Calculated properties

Task: estimate the PBEsol on HSE06 geometries result for substitutional Ge on the Al site complexed with substitutional Li on the Al site in aluminum nitride (AlN) (charge 0, spin 1/2, about Cs symmetry, nucleus: Ge with 4 N at 1.82 to 1.89 Å, part of the defect, 4.93 Å from the atom with the most spin).
Answer: CQ(⁷³Ge) 20.7 MHz and spin-up minus spin-down electron count in the atom's Voronoi cell 0.001 electrons

Q: What does DD-PBE0 on HSE06 geometries give for P on Ge's site next to Y on Ge's site in alpha-quartz GeO2 [P3121] (charge +1, spin 1/2, about C1 symmetry, nucleus: Ge with 4 O at 1.71 to 1.77 Å, 4.04 Å from the atom with the most spin) (remark: a lower, rearranged state exists)?
A: The CQ(⁷³Ge) is 31.2 MHz and the spin-up minus spin-down electron count in the atom's Voronoi cell is 0.000 electrons.

Task: estimate the hybrid DFT (HSE06) result for a substitutional B atom complexed with a substitutional Ge atom in cubic diamond (carbon) (charge 0, spin 1/2, about C3v symmetry, nucleus: Ge with 3 C at 1.78 Å and 1 B at 1.86 Å, part of the defect, 1.86 Å from the atom with the most spin).
Answer: CQ(⁷³Ge) -51.3 MHz, EFG asymmetry (Vxx − Vyy)/Vzz 0.00, spin-up minus spin-down electron count in the atom's Voronoi cell 0.189 electrons, s-orbital spin population in the atom's PAW sphere 0.020 electrons, p-projected spin magnetization within the atom's PAW sphere 0.210 electrons and Nd↑ − Nd↓ in the atom's PAW sphere 0.013 electrons

Q: What does r2SCAN on HSE06 geometries give for Ge on Al's site next to Mg on Al's site in alpha-Al2O3 [R-3c] (charge +1, spin 1/2, about C1 symmetry, nucleus: Ge with 6 O at 1.86 to 1.95 Å, part of the defect, 4.0 Å from the atom with the most spin) (remark: HSE06, which gave the structure, may spread the hole too far)?
A: The CQ(⁷³Ge) is -5.31 MHz and the spin-up minus spin-down electron count in the atom's Voronoi cell is 0.000 electrons.

Task: estimate the hybrid DFT (HSE06) result for substitutional F on the O site complexed with substitutional Ge on the Y site in cubic yttria (charge -1, spin 1/2, on the Y site with 6 O at a mean 2.28 Å, about C1 symmetry, nucleus: Ge with 2 O at 1.89 to 1.92 Å, part of the defect and with the most spin).
Answer: CQ(⁷³Ge) -44.2 MHz, EFG asymmetry (Vxx − Vyy)/Vzz 0.61, spin-up minus spin-down electron count in the atom's Voronoi cell 0.541 electrons, s-orbital spin population in the atom's PAW sphere 0.026 electrons, p-projected spin magnetization within the atom's PAW sphere 0.254 electrons and Nd↑ − Nd↓ in the atom's PAW sphere 0.002 electrons